Simulation summary

* AlInLi₂Te₄ (space group I4̄): DFT-PBEsol density 4.459 g/cm³, mean distance to the nearest neighbour 2.672 Å, lattice constant a 6.391 Å, lattice constant c 12.15 Å, mean distance from In to its 4 nearest neighbours 2.790 Å, mean distance from Al to its 4 nearest neighbours 2.621 Å